[DFT-r2SCAN] Y4N2Te3 (P21/c): crystallographic density D_x = 5.40 g/cc, formation energy ΔE_cp relative to the most competing phases = -7 meV atom⁻¹, cohesive energy = 5.47 eV per atom
[r2SCAN+rVV10] ordered Ga0.875Al0.125As (F-43m): crystallographic density D_x = 5.13 g/cc, formation energy ΔE_cp relative to the most competing phases = 2 meV atom⁻¹, cohesive energy = 3.55 eV per atom
[DFT-r2SCAN] KAlTe2 (I-42d): crystallographic density D_x = 3.67 g/cc, formation energy ΔE_cp relative to the most competing phases = 38 meV atom⁻¹, cohesive energy = 3.18 eV per atom
[DFT-r2SCAN] ScCuSb (P-6m2): crystallographic density D_x = 6.44 g/cc, formation energy ΔE_cp relative to the most competing phases = 72 meV atom⁻¹, cohesive energy = 4.16 eV per atom, electronic DOS g(E_F) = 0.22 per eV per atom